Crystal	Space group	Method	Remark	Result
Ag3Zn4F12	Im-3, cubic	r2SCAN	without LO-TO splitting	highest zone-center phonon 466 cm-1
PbB5O7F3	Cmc21	r2SCAN	signs depend on the cell's orientation	piezoelectric stress coefficient (e15) -0.09 C/m²; piezoelectric stress coefficient (e24) -0.01 C/m²; piezoelectric stress coefficient (e31) -0.13 C/m²; piezoelectric stress coefficient (e32) 0.14 C/m²; piezoelectric stress coefficient (e33) 0.45 C/m²